Simulation summary

Q: What does HSE06 (relaxed in HSE06) give for the O-site F dopant in a-InGaZnO4 (3 K/ps quench) (O site, original bond lengths Zn–O 2.02 Å, In–O 2.07 Å, Zn–O 2.10 Å, In–O 2.12 Å) (remark: a learned potential made the glass; not checked against measurements; one site in one model; includes a lasting rearrangement of the glass)?
A: The Fermi level, counted upwards from the conduction band minimum, at which the ion takes two electrons and parts into a neutral O vacancy and a distant ion (charge +1) is 0.63 eV.

Q: What does r2SCAN give for Cl on O's site in amorphous In-Ga-Zn oxide (In:Ga:Zn = 1:2:1) (at an O site originally bonded to Ga at 1.84 Å, Ga at 1.87 Å, Zn at 2.33 Å) (remark: a learned potential made the glass; not checked against measurements; one site in one model)?
A: The Fermi level, counted upwards from the conduction band minimum, at which the ion takes two electrons and parts into a neutral O vacancy and a distant ion (charge +1) is 1.00 eV.

Task: estimate the DD-PBE0 result for Cl on O's site in amorphous In-Ga-Zn oxide (In:Ga:Zn = 1:4:1) (at an O site originally bonded to Zn at 1.96 Å, Zn at 1.98 Å, Ga at 2.02 Å, In at 2.17 Å) (remark: a learned potential made the glass; not checked against measurements; one site in one model).
Answer: Fermi level, counted upwards from the conduction band minimum, at which the ion takes two electrons and parts into a neutral O vacancy and a distant ion (charge +1) -0.07 eV